Simulation summary

formula & symmetry & method & excess enthalpy over a mechanical mixture of Amm2 K4Zn2PbSn and Amm2 K4Cd2PbSn [meV per atom] \\
\hline
monoclinic K4ZnCdPbSn & Cm, monoclinic & DFT-r2SCAN & 1.469 \\